DFT results

| crystal | system | functional | remark | (+2/0) charge transition level above the a-In2O3 VBM [eV] |
|---|---|---|---|---|
| interstitial oxygen near the interface between amorphous HfO2 and the underlying amorphous In2O3 | 1.7 Å into the amorphous HfO2 from interface 2, bonded to 2 In + 1 O at charge +2, bonded to 2 Hf + 1 In at charge -2 | r²SCAN | one site in one model; not converged with the cell's size; its depth differs with its charge; the same calculation in HSE06 missed its lab check | 0.74 |